Calculated properties

When a surface Ti atom (bonded to H and 8 Si, and to As of the adsorbate; level with the adsorbate-free surface's top heavy atom) beside reacted AsH3 (split into AsH2 (on Si and Ti) and H (on Si and Ti)) on clean C54-TiSi2(001) slab (at a coverage of 0.64/nm²) is calculated with RPBE ΔSCF on r2SCAN+rVV10 geometries (remark: its lab check passed, but had no case like this; the thin slab distorts; the surface is metastable, as it has a lower form; its calibration, in a metal, may not carry over; other products may be lower), the binding energy of the Ti 2p3/2 photoemission line (zero at the Fermi level, calibrated using one measured line) is 453.92 eV. We ran PBEsol ΔSCF on r2SCAN+rVV10 geometries on a surface Ti atom (bonded to 3 O and 3 N; 0.9 Å below the surface's top heavy atom; one of 12 alike) of TiN(111), with a full layer of O in the places of the next N (remark: its lab check passed, but had no case like this; an idealized termination; its calibration, in a metal, may not carry over) and found that its binding energy of the Ti 2p3/2 photoemission line (zero at the Fermi level, calibrated using one measured line) is 455.33 eV.